BaCa3Co2N2Na2 (Fmmm) / r2SCAN / mean atomic volume: 20.8 Å^3/atom
intermetallic MgYAuAg(110) (F-43m), film 7.3 angstroms in thickness / HSE12+SOC / density of electronic states g(E) within roughly 0.2 eV on either side of the Fermi level: 0.422 states/eV per atom
intermetallic Ta2WCu(110) (P4/mmm), film 4.6 angstroms in thickness / r²SCAN+SOC / vacuum work function: 4.58 eV
Zr2NiP2 (zirconium nickel phosphide) (P63/mmc), (10-10)-oriented surface, film 9.7 angstroms in thickness / HSE06 / calculated energy band gap: 0.00 eV
HfTiV2Se8 (hafnium titanium vanadium selenide) (C2/m), 2D form, 2L / r2SCAN / density of electronic states g(E) within roughly 0.2 eV on either side of the Fermi level: 0.283 states/eV per atom / DOS spin polarization near E_F: 63.58 % / maximum local spin moment: 1.409 Bohr magnetons
TiSiGe (Fdd2), neutral Ge vacancy, 36-atom cell / PBEsol / density of electronic states g(E) within roughly 0.4 eV on either side of the Fermi level: 0.465 states/eV per atom
Ga2HgS2Se2 (C2), As_Se defect, 10% As-doped / r2SCAN / calculated largest E_g near the Fermi energy: 0.885 eV / calculated HOMO-LUMO energy gap ΔE_HL: 0.885 eV
Rb2AuCuTe2 (rubidium gold copper telluride), thin (100)-oriented layer, roughly 8 angstroms thick, using the ordered phase's crystallographic axes / HSE06 / calculated minimum direct energy gap: 2.182 eV
Ba2N3PTi2 (Imma) / PBEsol (remark: doubtful: the cell and its end members may not have kept one structure) / excess enthalpy over a mechanical mixture of P4/nmm BaTiN2 and P4/nmm BaTiP2: 93.81 meV atom⁻¹
MnCoCdSi (manganese cobalt cadmium silicide) (P4mm) / PBEsol (remark: without LO-TO splitting) / ω_max(Γ): 385 1/cm
intermetallic Au2Al(110) (Fm-3m), film 17.0 angstroms in thickness / HSE06 (remark: doubtful: it includes the strain energy of another functional's geometry) / surface formation energy: 0.85 J m⁻²
TiVO3 (titanium vanadium oxide) (P21/m), (010)-oriented surface, film 10.1 angstroms in thickness / r2SCAN (remark: doubtful) / valence band maximum below the vacuum level: 3.78 eV
LaGaSe2 (lanthanum gallium selenide) (Pmc21), (110)-oriented surface, film 10.2 angstroms in thickness / PBEsol / valence band maximum below the vacuum level: 4.36 eV
NpOSe (P4/nmm), (100) surface, 3.8 Å film / PBEsol / surface formation energy: 0.59 J m⁻²
Au3Ga2Al, (001) film, about 10 Å thick ({001} on the underlying tetragonal axes), with Pt for the outermost Au / HSE06 / calculated energy band gap: 0.00 eV
ZrCoSi (P21/m) / r²SCAN-L (remark: doubtful: the average over energy may be far from the value at the Fermi level itself, and can even change the other way) / density of electronic states g(E) within roughly 0.4 eV on either side of the Fermi level: 0.690 states/eV per atom
Y2PtTe (yttrium platinum telluride), thin (11-20)-oriented layer, approximately 10 Å thick, indexed in the ordered unit cell, with Ir on the outermost Pt sites / HSEsol+SOC / calculated energy band gap: 0.00 eV
La2Rh3AuSb4 (lanthanum rhodium gold antimonide) (C222), Ca_La defect, site fraction 1/6 / r²SCAN+SOC / density of electronic states g(E) within roughly 0.4 eV on either side of the Fermi level: 0.480 states/eV per atom
YSc2N3 (yttrium scandium nitride) (Cmcm), S_N defect (next to 4 Sc and 1 Y), site fraction 1/18 / r2SCAN / lattice constant a: 11.49 Å / lattice parameter b: 6.667 Å / c: 4.706 Å / ⟨d⟩ from the doped site to its 5 NNs: 2.471 Å / relative change in volume per atom: 2.589 %
WTaMoRu5 (Cm) / SG4 / mean atomic volume: 14.4 Å^3/atom
intermetallic Pd5Sn(10-10) (R32), film 8.3 angstroms in thickness / HSE06 / calculated energy band gap: 0.00 eV
intermetallic Ca3Mg2Al7 (C2/m) / HSE06 / density of electronic states g(E) within roughly 0.4 eV on either side of the Fermi level: 0.350 states/eV per atom
In6Al2P5Sb3 (Pm) / PBEsol0 / calculated largest E_g near the Fermi energy: 0.922 eV / calculated HOMO-LUMO energy gap ΔE_HL: 0.922 eV
intermetallic Ti5CrRh4 (P4/mmm) / HSE12 / calculated energy band gap: 0.00 eV
intermetallic Fr3Bi, thin (110)-oriented layer, ~10 Å thick, outermost Fr replaced by Li / r2SCAN (remark: doubtful) / density of electronic states g(E) within roughly 0.2 eV on either side of the Fermi level: 0.568 states/eV per atom
C2Hf5P2Zr (Amm2) / PET-OMAD-S (machine-learned potential) / mean atomic volume: 15.7 Å^3/atom
Fe3O14SbSi2Sr3 (P321), Ni_Fe defect, site fraction 1/6 / r²SCAN+rVV10 (remark: not the ground state) / net μ_spin per cell: 28 Bohr magnetons / maximum local spin moment: 3.899 Bohr magnetons
CdHg4Se2Te4Zn (C2) / BEEF-vdW (remark: doubtful: it includes the strain energy of another functional's geometry) / excess enthalpy over a mechanical mixture of C2 CdHg2SeTe2 and C2 ZnHg2SeTe2: 0.594 meV atom⁻¹
CdS3Se3Zn5 (Cm), Al_Zn defect (site 3 of 5), site fraction 1/15 / PBEsol / calculated largest E_g near the Fermi energy: 1.421 eV / calculated HOMO-LUMO energy gap ΔE_HL: 0.000 eV
Pb3SSe2(010) (P21/m), film 6.4 angstroms in thickness / HSE06 / ⟨d_NN⟩: 2.705 Å / height difference between the highest and lowest nuclei in the film: 4.213 Å / smallest interatomic separation: 2.500 Å
H2LiNaS2 (C2), neutral V_S defect, 24-site supercell, all Δμ = 0 relative to the elemental phases / PBEsol+D3 (remark: doubtful: it includes the strain energy of another functional's geometry) / formation energy E_f: 2.54 eV
intermetallic MnAu2Sn6(001) (Immm), film 14.3 angstroms in thickness / optB86b-vdW (remark: doubtful: it includes the strain energy of another functional's geometry) / surface formation energy: 0.61 J m⁻²